crystal, space group, system, functional, distance from Pb to its farthest first-shell neighbor [Å], strain perpendicular to the (001) plane [%]
Pb7Sn3, C2/m, +1% biaxial strain in the (001) plane, PBEsol, 3.523, -0.940